Computed values

Formula, Space group, Functional, Calculated smallest direct gap [eV]
CaCuN, P42/mmc, HSE06 hybrid DFT, 1.438